Simulation summary

[HSE06] Mg₃Pb₄S₃Se₄ (#8), substitutional Sb impurity at the Se site (site 4 of 4), 1 in 12 (remark: doubtful): net spin magnetisation per cell = 0.500 μB, largest single-site spin moment (m_max) = 0.138 μB
[PBEsol] RbTl₃I₄ (#65), neutral missing Rb atom, 32-atom cell: calculated widest band gap in the vicinity of the Fermi level = 2.126 eV, calculated gap between the highest occupied and lowest unoccupied levels = 0.000 eV
[r2SCAN] PtInF₆ (#2) (remark: doubtful: the average over energy may be far from the value at the Fermi level itself, and can even change the other way): density of states N(E) averaged over approximately E_F ± 0.4 eV = 0.336 states/eV per atom
[DD-RSH-CAM] KYSiS4 (P21), Bi substituting for Si, 1 in 4: calculated gap between the highest occupied and lowest unoccupied levels = 1.888 eV, net spin magnetisation per cell = 1 μB, largest single-site spin moment (m_max) = 0.338 μB
[r2SCAN] Sc₂NiIn(110) (#123), 11.2 Å film: density of states N(E) averaged over approximately E_F ± 0.2 eV = 0.703 states/eV per atom
[r2SCAN] Ti₂Pt₂GeSi (#160), neutral missing Ge atom (site 2 of 2), 48-atom cell, from the pure elements: defect formation enthalpy ΔH_f = 4.08 eV
[PET-OMat-S+D3(BJ) (machine-learned potential)] In₃GaS₆ (#1): B_0 = 30 GPa
[r2SCAN] TaCrMo4C4 (P2/m): calculated band-gap energy = 0.00 eV
[r2SCAN+D3(BJ)-ATM] Na₅H₄F(100) (#12), 9.7 Å film: surface energy σ = 0.91 J/m²
[HSE06] RaCd2P2 (I4/mmm): mean atomic volume = 25.7 Å³ per atom
[r2SCAN] Ni8CuAu (C2/m): net spin moment = 0.55 μ_B/atom
[LDA] TiV₃(100) (#129), 7.5 Å film (remark: doubtful: it includes the strain energy of another functional's geometry): surface energy σ = 2.51 J/m²